| formula | space group | case | method | remark | result |
|---|---|---|---|---|---|
| vanadium niobium oxide (VNbO4) | I41/a | (001) surface, 5.1-Å-thick slab | HISS | - | ionisation energy 7.10 eV |
| Mn-Fe-Ga compound MnFe2Ga | Fm-3m | (110) surface, 4.0-Å-thick slab | HSE06 hybrid DFT | not the ground state | density of states N(E) averaged over approximately E_F ± 0.2 eV 0.379 states/eV per atom; spin polarization near the Fermi level -30.32 %; highest spin magnetic moment among all atomic sites 3.517 Bohr magnetons |
| Zr2Se3Te | Cc | - | rVV10 | - | density of states N(E) averaged over approximately E_F ± 0.4 eV 0.176 states/eV per atom |
| rhombohedral BaBiO3 | R-3 | Se substituting for Bi (site 2 of 2), 1 in 6 | vdW-DF-C09 | doubtful: it includes the strain energy of another functional's geometry | energy of substitution 1.89 eV |
| Ba-Sr-Ca compound Ba2SrCa | R3m | - | r2SCAN meta-GGA | - | V/N 57.0 Å³ per atom |
| W-Rh-Pt compound WRhPt | I4mm | (110) surface, 9.7-Å-thick slab | PET-OMAD-S (machine-learned potential) | - | E_surf 2.81 J/m^2 |
| clinopyroxene InNaGe2O6 | - | phosphorus at the oxygen position (2-fold site), 1-in-24 replacement | DFT (PBEsol) | - | calculated widest band gap in the vicinity of the Fermi level 0.734 eV; calculated energy gap between occupied and unoccupied states 0.734 eV |
| Ba2CaAu | P4/mmm | Cu substituting for Au, 1 in 8 | HSE06 hybrid DFT | - | density of states N(E) averaged over approximately E_F ± 0.4 eV 0.883 states/eV per atom |
| Ag3SeF2 | Immm | - | DFT-LDA | - | V/N 15.7 Å³ per atom |
| Co-Ni-Cu-Al compound CoNi2Cu3Al6 | Cmmm | platinum at the nickel position, 1-in-4 replacement | DFT (PBEsol) | doubtful | net spin magnetization integrated over the cell 0.384 Bohr magnetons; highest spin magnetic moment among all atomic sites 0.191 Bohr magnetons |
| iridium germanide (IrGe) | Pnma | - | r2SCAN-L | - | density of states N(E) averaged over approximately E_F ± 0.4 eV 0.503 states/eV per atom |
| WK2O3S | C2/m | neutral missing oxygen atom (2-fold site), 28-atom supercell | r2SCAN meta-GGA | - | calculated widest band gap in the vicinity of the Fermi level 1.873 eV; calculated energy gap between occupied and unoccupied states 1.873 eV |
| Nb-Pt-Sn compound Nb4Pt5Sn5 | P1 | zinc at the platinum position (7-fold site), 1-in-10 replacement | r2SCAN+rVV10 | doubtful: it includes the strain energy of another functional's geometry | energy of substitution 3.30 eV |
| magnesium cadmium zinc selenide (MgCd6ZnSe8) | P-42m | antimony at the selenium position (next to 3 Cd and 1 Mg), 1-in-16 replacement | DFT (PBEsol) | - | calculated energy gap between occupied and unoccupied states 0.000 eV |
| Ti-Ta-Cu compound TiTaCu | P4/nmm | (100) surface, 9.5-Å-thick slab | HSEsol | doubtful: it includes the strain energy of another functional's geometry | E_surf 2.45 J/m^2 |
| LaYPt2 | Amm2 | - | PET-OMAD-S (machine-learned potential) | - | formation energy -1.17 eV per atom |
| indium gallium aluminum antimonide (In3Ga3AlSb7) | P1 | - | HISS | - | calculated widest band gap in the vicinity of the Fermi level 1.092 eV; calculated energy gap between occupied and unoccupied states 1.092 eV |
| Al2Zn4AgCuSe8 | Cm | - | PET-OMat-S+D3(BJ) (machine-learned potential) | - | formation energy -0.57 eV per atom |
| cesium manganese bismuth chloride (CsMnBiCl6) | P312 | - | HISS | - | magnetic moment per atom 0.56 Bohr magnetons per atom |
| TlSe-type InTe | - | bismuth at the indium position (4-fold site), 1-in-16 replacement | r2SCAN meta-GGA | doubtful | energy of substitution 1.18 eV |
| Ca4MgTeS4 | Immm | - | HSE06 hybrid DFT | - | calculated bandgap 2.56 eV |
| Al2Se2Te | I41md | - | MS0 | - | harmonic mean of the directional hole effective masses 1.644 mₑ |
| HfCu2S2Se | C2/m | - | vdW-DF3-opt2 | - | harmonic mean of the directional hole effective masses 0.500 mₑ |
| Na2CuN | P4/mmm | - | r2SCAN meta-GGA | - | crystallographic density D_x 2.457 g/cc; average nearest-neighbor distance 2.105 angstrom; average distance between Cu and its 2 nearest neighbours 1.805 angstrom; average distance between Na and its 2 nearest neighbours 2.404 angstrom |